DFT results

Compound & Case & Functional & Remark & Cleavage energy within the NiAl, with the interfacial NiAl layer remaining attached [J/m^2] \\
\hline
coincidence interface of NiAl(110) with bcc Ta(110) & commensurate 2:3 supercell, rotated 0°, with Ta strained 0.1%/0.1% & PBEsol & not checked against measurements; an idealized interface & 3.60 \\